DFT results

reaction NH3* → NH2* + H* on Ru(0001) precovered with 2.0 tmm per nm², 1.02 nm² cell, tmm: trimethylenemethane by harmonic transition-state theory on r2SCAN+rVV10//rev-vdW-DF2 (remark: the same calculation in rev-vdW-DF2 missed its lab check on clean surfaces' barriers) -> log10(k$_{1}$/s⁻¹), forward step, T = 200 °C 2.8, log10(k$_{1}$/s⁻¹), forward step, T = 300 °C 4.5, log10(k$_{1}$/s⁻¹), forward step, T = 400 °C 5.7, log10 of the reverse rate constant in s⁻¹ at 300 °C, per site at unit coverages -0.3
the reaction BH2F* → BH2* + F* on Mo(111) by harmonic transition-state theory on r2SCAN+rVV10//rev-vdW-DF2 (remark: the same calculation in rev-vdW-DF2 missed its lab check on barriers) -> log10(k$_{1}$/s⁻¹), forward step, T = 200 °C 12.0, log10(k$_{1}$/s⁻¹), forward step, T = 300 °C 12.2, log10(k$_{1}$/s⁻¹), forward step, T = 400 °C 12.3, log10 of the reverse rate constant in s⁻¹ at 300 °C, per site at unit coverages 5.9, log10 of the reaction probability per incident gas molecule at 300 °C 0.0